α-cobalt, substitutional Li atom by DFT (PBEsol) -> solute local moment 0.0 Bohr magnetons, defect-induced magnetic moment change ΔM -1.8 Bohr magnetons